First-principles data

r2SCAN meta-GGA gives UZr2TaN4 (P3m1) a volume of 12.3 Å³ per atom.
DFT (PBE) gives Na2TiS3 (C2/m) a density of 2.64 g/cm³ and a cohesive energy of 4.06 eV/atom.
r2SCAN meta-GGA predicts that TiCrBeB3 (Pbam) has a formation energy of -0.55 eV per atom.
r2SCAN meta-GGA gives CoVO4 (Pnc2) a volume of 9.1 Å³ per atom.
r2SCAN meta-GGA predicts that Hf2FeSi2 (C2/m) has a density of 9.95 g/cm³, a cohesive energy of 6.09 eV/atom and a states at Fermi level of 0.45 per eV per atom.
r2SCAN+rVV10 predicts that CoTa4Te4 (P4/m) has a net magnetic moment of 0.00 μB per atom.
DFT (PBE) gives Ta2O3 (R-3) (NM calculation) a formation energy of -2.37 eV per atom.
r2SCAN+rVV10 predicts that Tl2CaTa2O7 (C2/m) has a net magnetic moment of 0.00 μB per atom.
r2SCAN+D4 predicts that P2Br4 (P-1) has a density of 3.34 g/cm³ and an energy above competing phases of 18 meV/atom.
r2SCAN+U+rVV10 predicts that TlVBr3 (P63/mmc) has a net magnetic moment of 0.00 μB per atom.
r2SCAN meta-GGA predicts that RbAgBr3 (P21/c) has a formation energy of -1.01 eV per atom.
DFT (PBE) gives TiMnFe2Sb2 (P-4m2) a volume of 16.8 Å³ per atom.
DFT (PBE) gives Co3Cl (I4/mmm) a formation energy of -0.07 eV per atom.
r2SCAN meta-GGA predicts that Sc2MnAl3 (R-3m) has a density of 3.53 g/cm³, an energy above competing phases of -27 meV/atom, a cohesive energy of 4.18 eV/atom and a states at Fermi level of 0.58 per eV per atom.
DFT (PBE) gives CaHfAu2Ge2 (P-4m2) a net magnetic moment of 0.00 μB per atom.
r2SCAN meta-GGA predicts that ThCo2Si2 (I4/mmm) has a bulk modulus of 157 GPa.
r2SCAN+U predicts that LiFeTiO4 (Cm) (remark: the magnetic order is undecided) has a lead of parallel spins over the best other order of -76 meV per magnetic atom.
r2SCAN+D4 predicts that 3R-WS2 (R3m) has a formation energy of -0.92 eV per atom. In experiments on WS2 (hexagonal, P63/mmc), the formation enthalpy is -259.4 kJ/mol, or -0.8962 eV/atom (298 K).
HSE06 hybrid DFT gives AgBiCl6 (R-3) a theoretical least direct gap of 0.07 eV.
r2SCAN+U gives Ba3Fe2O7 (Pm) a volume of 14.6 Å³ per atom.
r2SCAN meta-GGA gives NaInSeS (R3m) a density of 4.59 g/cm³, an energy above competing phases of 9 meV/atom and a cohesive energy of 3.29 eV/atom.
r2SCAN+U predicts that NiMnF8 (C2/m) has a volume of 11.8 Å³ per atom.
r2SCAN+rVV10 predicts that KAg2PS4 (I-42m) has a density of 3.89 g/cm³, an energy above competing phases of -27 meV/atom and a cohesive energy of 3.48 eV/atom.
r2SCAN+rVV10, from the elastic constants predicts that CaAl2Si2-type BaMg2As2 (P-3m1) has a longitudinal sound speed of a polycrystal of 4.91 km/s, a shear sound speed of a polycrystal of 3.00 km/s and a Debye temperature from the elastic constants of 328 K.